Calculated properties

DFT (r2SCAN) run on ordered Ge0.25Si0.75 (C222_1, No. 20) finished: magnetic moment = 0.00 μB per atom
r²SCAN+rVV10 run on MgAg2SiTe4 (I-4, No. 82) finished: volume per atom = 30.7 Å³ per atom